DFT results

crystal & case & theory & change in outward dipole moment per cell from the initial surface to the adsorbed products [e Å] \\
\hline
α-cristobalite SiO2(101) with 4.9 Si-H per nm² & etch step (*O)3SiH + H2O(g) → (*O)2SiH(OH) + *OH (H2O breaking the Si-O back bond), 1.63 nm² cell & r2SCAN+rVV10 & 0.29 \\